{"compound": "CaAg6Si2", "space_group": "P4/mmm", "method": "DFT (PBEsol)", "K0 [GPa]": 99}